Computed values

GGA-PBEsol run on Ru on the Co site at the coincidence interface between B20 CoSi(001) and Ti-terminated TiN(111), one solute per 1.15 nm² of interface, lattice-matched at 6:15 surface cells with a 0° twist, mismatch strain of 1.5% and -2.4% taken up by TiN (remark: not checked against measurements; an idealized interface, with no sites tried inside the TiN; the interface was relaxed in a higher electronic state) finished: segregation energy from a substitutional site in bulk CoSi (negative if bound) (most stable site) = -0.80 eV